Simulation summary

According to DFT (PBE), D023 ZrAl₃ (I4/mmm) (at 2 GPa) has a calculated band-gap energy of 0.0 eV. In experiments on ZrAl3 (tetragonal, I4/mmm) at ambient pressure, the band gap is 0 eV (a metal, no gap).